DFT results

According to rev-vdW-DF2, the band of the bend of OH bonded to two Hf (mixed with the Hf-O stretch of OH bonded to two Hf; the 4th highest in wavenumber of 5 such; one mode per cell) at the reacting site before the step O-H* + O-HfCl3* → (O)2HfCl2* + HCl (earlier: HfCl4 binds at O-H and loses Cl as HCl) on hydroxylated monoclinic HfO2(-111), with 2.3 terminal OH and 2.3 bridging OH per nm² (1.3 nm² cell) (remark: such values missed their lab check in r2SCAN+rVV10; less sure, as it couples to atoms that were held) has a harmonic wavenumber of 592 cm-1.
At the PBEsol at r2SCAN's lattice level, a nearest-neighbor O_i–Al_Si pair in diamond cubic Si (charge +1, C2v symmetry, local vibrational mode: the 3rd highest of 3) shows a harmonic wavenumber (64-site cell, one k-point) of 540 cm-1.
At the PBEsol at r2SCAN's lattice level, a nearest-neighbor O_i–H_i pair in monoclinic GaInO4Zn in P2/m (Ga and Zn ordered in rows, charge -1, C1 but nearly Cs symmetry, local vibrational mode: the highest of 4 found about its light atoms, mainly a stretch of O-H) (remark: the defect has a further local mode, which wasn't calculated) shows a harmonic wavenumber of 3592 cm-1.
At the r2SCAN+rVV10 level, a gain peak (mostly the antisymmetric Si-O stretch of O bonded to two Si) in the infrared difference spectrum (after less before, reacting groups only, field normal to the surface, 20 cm-1 line width) of the step O-H* + SiHCl3 → O-SiHCl2* + HCl on amorphous SiO2 with 4.1 OH per nm² (1.5 nm² cell) (remark: such values missed their lab check in r2SCAN+rVV10; one small patch, and a learned potential made the glass; the product may have lower forms) shows a harmonic wavenumber of 1146 cm-1.
According to DFT-PBEsol, the band of the rock of CH3 bonded to Si (the highest in wavenumber of 3 such; 3 modes per cell) at the reacting site after the step SiMe3(NMe2) → SiMe3* + NMe2* on clean (0001) face of α-phase Al2O3 (simulation cell of 1.4 nm²) (remark: such values missed their lab check in r2SCAN+rVV10; the product may have lower forms) has a harmonic wavenumber (intensity-weighted mean) of 840 cm-1.
At the r2SCAN+rVV10 level, a loss peak (mostly the O-H stretch of OH bonded to two Zr; the lower in wavenumber of 2 such) in the infrared difference spectrum (after less before, reacting groups only, field normal to the surface, 20 cm-1 line width) of the step O-H* + MoO2Cl2 → O-MoO2Cl* + HCl on hydroxyl-covered monoclinic ZrO2(-111) with 4.5 bridged OH groups per nm² (simulation cell of 1.3 nm²) (remark: such values missed their lab check in r2SCAN+rVV10; the product may have lower forms) shows a harmonic wavenumber of 3746 cm-1.
According to rev-vdW-DF2, the band of the bend of NH bonded to two Si (the lower in wavenumber of 2 such; one mode per cell) at the reacting site after the step N-H* + SiMe2(NMe2)2 → N-SiMe(NMe2)2* + CH4 on (0001) face of beta-Si3N4 carrying 6.0 NH2 sites and 6.0 NH sites per nm² (simulation cell of 1.5 nm²) (remark: such values missed their lab check in r2SCAN+rVV10; the product may have lower forms) has a harmonic wavenumber of 875 cm-1.
At the ωB97X-D3(BJ) level, gaseous RhHF2⁺ (quartet, cation of: difluorohydridorhodium) shows a harmonic wavenumber (mode 1 of 6 in ascending order) of 121 cm-1, a harmonic wavenumber (mode 2 of 6 in ascending order) of 169 cm-1, a harmonic wavenumber (mode 3 of 6 in ascending order) of 716 cm-1, a harmonic wavenumber (mode 4 of 6 in ascending order) of 732 cm-1, a harmonic wavenumber (mode 5 of 6 in ascending order) of 817 cm-1 and a harmonic wavenumber (mode 6 of 6 in ascending order) of 2206 cm-1.
According to HSE06 at r2SCAN's lattice, a nearest-neighbor N_i–N_i pair in 4H-CSi (4H polytype, charge -2, Cs symmetry, local vibrational mode: the highest of 6 found about its light atoms) (remark: further local modes may be missing) has a harmonic wavenumber of 1271 cm-1.
At the RPBE at r2SCAN's lattice level, a nearest-neighbor O_i–O_i pair in bixbyite In2O3 (charge 0, C1 symmetry, local vibrational mode: the 2nd highest of 2, mainly a stretch of O-O) (remark: its lab check passed, but had no case like this) shows a harmonic wavenumber of 886 cm-1.
According to DFT-PBEsol, the band of the Mo-Cl stretch of Cl bonded to Mo (mixed with the skeletal bend at Mo bonded to Cl, Ge and two O; one mode per cell) at the reacting site after the step Ge-H* + MoO2Cl2 → Ge-MoO2Cl* + HCl on H-terminated Ge(100)-(2×1) (one H per dimer atom) (simulation cell of 1.3 nm²) (remark: the product may have lower forms) has a harmonic wavenumber of 427 cm-1.
At the RPBE at r2SCAN's lattice level, a nearest-neighbor Be_Al–B_Al pair in wurtzite AlN (charge -1, C1 symmetry, local vibrational mode: the only one, in a phonon gap) (remark: its lab check passed, but had no case like this) shows a harmonic wavenumber of 595 cm-1.
At the DFT-PBEsol level, the band of the bend of SiH bonded to three Ge (mixed with the bend of SiH bonded to two Ge and Si; 2 modes per cell) at the reacting site before the step Si-H* + Hf(NMe2)4 → Si-Hf(NMe2)3* + HNMe2 on H-terminated Si0.5Ge0.5(100)-(2×1) (one H per dimer atom) (simulation cell of 1.2 nm²) (remark: one random arrangement of the alloy) shows a harmonic wavenumber (intensity-weighted mean) of 572 cm-1.
According to RPBE at r2SCAN's lattice, Ag on Zn's site next to interstitial H in wurtzite ZnO in P63mc (charge 0, Cs symmetry, local vibrational mode: the 3rd highest of 4, a bend or wag of H across its bond to O) has a harmonic wavenumber of 703 cm-1.
At the ωB97X-D3(BJ) level, gaseous SbOBr2⁻ (singlet, anion of: dibromooxoantimony) shows a harmonic wavenumber (mode 1 of 6 in ascending order) of 66 cm-1, a harmonic wavenumber (mode 2 of 6 in ascending order) of 148 cm-1, a harmonic wavenumber (mode 3 of 6 in ascending order) of 167 cm-1, a harmonic wavenumber (mode 4 of 6 in ascending order) of 212 cm-1, a harmonic wavenumber (mode 5 of 6 in ascending order) of 227 cm-1 and a harmonic wavenumber (mode 6 of 6 in ascending order) of 867 cm-1.